First-principles data

formula	space group	case	theory	remark	result
AuKPSe<sub>3</sub>	C2/m, No. 12	[100] axis strained uniaxially by +1.2%	PBEsol	-	energy relative to the unstrained structure 0.232 meV/atom; tension-positive uniaxial stress 0.280 GPa
anatase titanium dioxide	I4<sub>1</sub>/amd, No. 141	(001) biaxial strain, ε = -2%	WC	-	energy relative to the unstrained structure 8.076 meV/atom; avg. in-plane stress (+ = tension) -5.423 GPa
Al<sub>5</sub>Ga<sub>2</sub>Sb<sub>7</sub>	R3m, No. 160	+2% biaxial strain in (0001), no Poisson relaxation	SevenNet-l3i5 (machine-learned potential)	-	energy relative to the unstrained structure 6.657 meV/atom; avg. in-plane stress (+ = tension) 1.713 GPa
Au<sub>2</sub>V	Cmcm, No. 63	(010) biaxial strain, ε = +1.2%	r²SCAN	doubtful	energy relative to the unstrained structure 4.293 meV/atom; avg. in-plane stress (+ = tension) 3.256 GPa
Ni<sub>4</sub>Pt<sub>4</sub>Fe	I4/mmm, No. 139	[100] axis strained uniaxially by -1.6%	EAM (force field)	-	energy relative to the unstrained structure 1.789 meV/atom; tension-positive uniaxial stress -3.007 GPa
spinel ZnGa2O4	Fd-3m	+1.6% uniaxial strain along [001], other dimensions held	PET-OMAD-S (machine-learned potential)	-	energy relative to the unstrained structure 2.008 meV/atom; tension-positive uniaxial stress 3.811 GPa
BiBr<sub>3</sub> (bismuth bromide)	P2<sub>1</sub>/c, No. 14	uniaxially strained by +1% along [010], zero transverse strain	vdW-DF2	-	energy relative to the unstrained structure 0.348 meV/atom; tension-positive uniaxial stress 0.291 GPa
Pd2In3	P-3m1	-3% biaxial strain in the (10-10) plane	r²SCAN	doubtful	energy relative to the unstrained structure 21.77 meV/atom
pyrite-type GeN<sub>2</sub>	Pa-3, No. 205	(001) biaxial strain, ε = -1%	PET-OMAD-S (machine-learned potential)	-	energy relative to the unstrained structure 3.100 meV/atom; avg. in-plane stress (+ = tension) -5.866 GPa
Bi<sub>2</sub>AgS<sub>3</sub>Cl	P2<sub>1</sub>/m, No. 11	+2% biaxial strain in (001), no Poisson relaxation	PET-OMAD-S (machine-learned potential)	-	energy relative to the unstrained structure 6.030 meV/atom; avg. in-plane stress (+ = tension) 2.018 GPa
Mn16SnGe	C2/m	+3.6% uniaxial strain along [010]	HSE06	-	energy relative to the unstrained structure 7.646 meV/atom; tension-positive uniaxial stress 5.740 GPa
cubic inverse perovskite Ca<sub>3</sub>GeO	-	(001) biaxial strain, ε = +2%	PET-OMAD-S (machine-learned potential)	-	energy relative to the unstrained structure 6.838 meV/atom; avg. in-plane stress (+ = tension) 2.594 GPa